Simulation summary

crystal & space group & method & remark & result \\
\hline
trigonal Hf$_{2}$WC$_{3}$ & P$\bar{3}$m1, no. 164 & PBEsol & - & elastic stiffness c33 539.3 GPa; elastic stiffness c44 238.3 GPa; Drude plasma energy ħω_p averaged over directions 3.757 eV; free-carrier plasma energy in the ab plane 3.709 eV; ω$_{p}$ ∥ c 3.851 eV; product of resistivity and electron mean free path, averaged over directions 18.54 10⁻¹⁶ Ω m² \\
trigonal ordered AlAs$_{0.25}$Sb$_{0.75}$ & P3m1, no. 156 & PBEsol & - & elastic stiffness c33 117.8 GPa; elastic stiffness c44 24.00 GPa; ν$_{H}$ 0.277; theoretical Vickers hardness (H$_{v}$, empirical model) 4.492 GPa; aggregate compressional wave velocity V$_{P}$ 4.829 km/s; transverse acoustic velocity v$_{T}$ in polycrystalline form 2.683 km/s \\
tetragonal ScB$_{2}$C$_{2}$ & I4/mcm, no. 140 & PBEsol & - & elastic stiffness c33 225.2 GPa; elastic stiffness c44 55.91 GPa; ν$_{H}$ 0.268; aggregate compressional wave velocity V$_{P}$ 9.880 km/s; transverse acoustic velocity v$_{T}$ in polycrystalline form 5.564 km/s; θ$_{D}$ from elastic constants 890.0 K \\
tetragonal CoIn$_{2}$ & I4/mcm, no. 140 & HSE06 & doubtful & elastic stiffness c33 247.5 GPa; elastic stiffness c44 29.56 GPa; ν$_{H}$ 0.299; aggregate compressional wave velocity V$_{P}$ 4.458 km/s; transverse acoustic velocity v$_{T}$ in polycrystalline form 2.388 km/s; θ$_{D}$ from elastic constants 297.6 K \\
tetragonal Cu$_{2}$ZnCl$_{4}$ & P$\bar{4}$2m, no. 111 & LDA & - & elastic stiffness c33 43.82 GPa; elastic stiffness c44 18.77 GPa; Γ-point frequency of the computational cell's topmost phonon branch 299.2 cm⁻¹; ν$_{H}$ 0.366; aggregate compressional wave velocity V$_{P}$ 3.566 km/s; transverse acoustic velocity v$_{T}$ in polycrystalline form 1.640 km/s \\
tetragonal Zr$_{2}$AuCu & P4/mmm, no. 123 & PBEsol & - & elastic stiffness c33 151.6 GPa; elastic stiffness c44 40.17 GPa; Drude plasma energy ħω_p averaged over directions 4.223 eV; free-carrier plasma energy in the ab plane 4.033 eV; ω$_{p}$ ∥ c 4.579 eV; product of resistivity and electron mean free path, averaged over directions 10.32 10⁻¹⁶ Ω m² \\
tetragonal NbSi$_{4}$C$_{5}$ & I$\bar{4}$, no. 82 & PBEsol & - & elastic stiffness c33 314.7 GPa; elastic stiffness c44 131.5 GPa; ν$_{H}$ 0.297; aggregate compressional wave velocity V$_{P}$ 9.226 km/s; transverse acoustic velocity v$_{T}$ in polycrystalline form 4.960 km/s; θ$_{D}$ from elastic constants 739.8 K \\
tetragonal LiKMoO$_{4}$ & I$\bar{4}$, no. 82 & PBEsol & - & elastic stiffness c33 29.77 GPa; elastic stiffness c44 3.48 GPa; ν$_{H}$ 0.407; aggregate compressional wave velocity V$_{P}$ 3.508 km/s; transverse acoustic velocity v$_{T}$ in polycrystalline form 1.389 km/s; θ$_{D}$ from elastic constants 176.1 K \\
Y2Sc2O & P4/mmm & PBEsol & - & elastic stiffness c33 152.8 GPa; elastic stiffness c44 60.60 GPa; Drude plasma energy ħω_p averaged over directions 3.520 eV; free-carrier plasma energy in the ab plane 3.449 eV; ω$_{p}$ ∥ c 3.658 eV; product of resistivity and electron mean free path, averaged over directions 12.50 10⁻¹⁶ Ω m² \\
BaMgAg & P4/nmm & HISS & - & elastic stiffness c33 23.94 GPa; elastic stiffness c44 10.80 GPa; ν$_{H}$ 0.314; aggregate compressional wave velocity V$_{P}$ 2.723 km/s; transverse acoustic velocity v$_{T}$ in polycrystalline form 1.420 km/s; θ$_{D}$ from elastic constants 147.2 K \\
tetragonal TaNi$_{6}$Sn & P4/mmm, no. 123 & HSE06 & - & elastic stiffness c33 288.8 GPa; elastic stiffness c44 108.5 GPa; ν$_{H}$ 0.302; aggregate compressional wave velocity V$_{P}$ 5.457 km/s; transverse acoustic velocity v$_{T}$ in polycrystalline form 2.905 km/s; θ$_{D}$ from elastic constants 419.3 K \\
CdB2GeO6 & R-3 & revPBE0 & - & elastic stiffness c33 175.9 GPa; elastic stiffness c44 43.54 GPa; ν$_{H}$ 0.300; aggregate compressional wave velocity V$_{P}$ 6.986 km/s; transverse acoustic velocity v$_{T}$ in polycrystalline form 3.736 km/s; θ$_{D}$ from elastic constants 579.0 K \\